First-principles data

compound, space group, system, theory, result
trigonal Ni3SSe2, P3m1, -, PBE, volumetric mass density 5.816 g/cm^3; ⟨d_NN⟩ 2.255 Å; a 3.658 Å; c-axis lattice parameter 18.04 Å; average distance from the Ni site to the atoms in its nearest-neighbour shell 2.281 Å
cubic Cu6FeGeS8, F-43m, -2.4% biaxial strain parallel to (001), PBEsol, volumetric mass density 4.644 g/cm^3; ⟨d_NN⟩ 2.217 Å; shortest Fe nearest-neighbour distance 2.169 Å; maximum distance from Fe to its first-shell neighbors 2.169 Å; strain along the (001) plane normal 3.456 %